Calculated properties

Within TASK on r2SCAN geometries, AlN:Sn (P6₃mc) with [Sn] = 6.7×10²⁰ cm⁻³ (1.39% of Al sites) (periodic array of neutral dopants, at the undoped r2SCAN lattice, no spin-orbit coupling) (remark: not checked against measurements) is found to have a computed average position of the spin-majority impurity-derived gap band with respect to the valence band top of 3.99 eV, a computed E_min − E_VBM for the majority-spin impurity band in the gap of 3.93 eV, a computed top of the majority-spin in-gap impurity band relative to the VBM of 4.02 eV, an in-gap impurity band filling (majority spin) of 100 %, a Sn contribution to the majority-spin impurity band in the band gap of 31 % and a contribution from the neighbours of Sn to the impurity band in the band gap (majority spin) of 55 %. GaN (P63mc) at a doping level of 1.2×10²¹ cm⁻³ (2.78% substitution of Ga by Pb) (periodic array of neutral dopants, at the undoped r2SCAN lattice, no spin-orbit coupling) was studied in LAK on r2SCAN geometries (remark: not checked against measurements), where its computed average position of the spin-majority impurity-derived gap band with respect to the valence band top equals 2.08 eV, its computed E_min − E_VBM for the majority-spin impurity band in the gap equals 1.72 eV, its computed top of the majority-spin in-gap impurity band relative to the VBM equals 2.15 eV, its in-gap impurity band filling (majority spin) equals 100 %, its Pb contribution to the majority-spin impurity band in the band gap equals 32 % and its contribution from the neighbours of Pb to the impurity band in the band gap (majority spin) equals 53 %. diamond (Fd-3m) with Al on 1.56% of the C sites (2.8×10²¹ cm⁻³) (periodic array of neutral dopants, at the undoped r2SCAN lattice, no spin-orbit coupling) was studied in LAK on r2SCAN geometries (remark: not checked against measurements; its carriers are neither clearly free nor bound; the valence band edge is ill-defined), where its computed average position of the spin-majority impurity-derived gap band with respect to the valence band top equals 0.18 eV, its computed E_min − E_VBM for the majority-spin impurity band in the gap equals -0.08 eV, its computed top of the majority-spin in-gap impurity band relative to the VBM equals 0.58 eV, its in-gap impurity band filling (majority spin) equals 83 %, its Al contribution to the majority-spin impurity band in the band gap equals 13 % and its contribution from the neighbours of Al to the impurity band in the band gap (majority spin) equals 33 %. Within HSE06 on r2SCAN geometries, Zn2SnO4 (P4122) doped with 3.1×10^21 cm^-3 Ti on Zn sites (12.5% substitution) (periodic array of neutral dopants, site beside 6 O, at the undoped r2SCAN lattice, no spin-orbit coupling) (remark: not checked against measurements; the valence band edge is ill-defined) is found to have a computed average position of the spin-majority impurity-derived gap band with respect to the valence band top of 2.41 eV, a computed E_min − E_VBM for the majority-spin impurity band in the gap of 2.25 eV, a computed top of the majority-spin in-gap impurity band relative to the VBM of 2.51 eV, an in-gap impurity band filling (majority spin) of 100 %, a Ti contribution to the majority-spin impurity band in the band gap of 86 % and a contribution from the neighbours of Ti to the impurity band in the band gap (majority spin) of 7 %.